Computed values

r2SCAN+D3(BJ) run on V2WMoS8 (P-6m2, No. 187), neutral Li at an interstitial site, simulation box of 36 atoms finished: density of states within about 0.4 eV of the Fermi level = 0.214 states/eV per atom, spin polarisation near the Fermi level = -56.59 %, net spin moment of the cell = 4.715 μB, largest spin moment on one atom = 0.877 μB
hybrid DFT (HSE06) run on blue gold (AuIn2), Ge dopant on an Au site, substitution level 1/8 finished: density of states within about 0.4 eV of the Fermi level = 0.308 states/eV per atom